Calculated properties

Crystal	Case	Theory	Remark	Total electron-impact ionization cross section at 70 eV [Å²]	Total electron-impact ionization cross section at 100 eV [Å²]	Total electron-impact ionization cross section at 200 eV [Å²]	Total electron-impact ionization cross section at 500 eV [Å²]	Total electron-impact ionization cross section at 1000 eV [Å²]
gaseous SiCpCl	name: chloro(cyclopentadienyl)silicon	binary-encounter-Bethe (BEB) theory on G0W0 levels//ωB97X-D3(BJ)	not checked against measurements	19.0	18.1	13.9	7.95	4.77
gaseous TiOF	name: fluorooxotitanium	binary-encounter-Bethe (BEB) theory on G0W0 levels//ωB97X-D3(BJ)	not checked against measurements	6.87	7.07	6.17	3.94	2.47
gaseous MgF	name: magnesium monofluoride	binary-encounter-Bethe (BEB) theory on G0W0 levels//ωB97X-D3(BJ)	not checked against measurements	4.21	4.05	3.24	1.95	1.20
gaseous SiCpF2	name: (cyclopentadienyl)difluorosilicon	binary-encounter-Bethe (BEB) theory on G0W0 levels//ωB97X-D3(BJ)	not checked against measurements	16.4	16.2	13.2	7.98	4.89